compound  space group  system  functional  calculated smallest direct gap [eV]
rhombohedral K₃Ag₃P₂  R3̄m, no. 166  fixed K₃Ag₃As₂ cell  HSE06  1.858
ZnAl2S4  P-42m  -  LDA (VWN)  2.717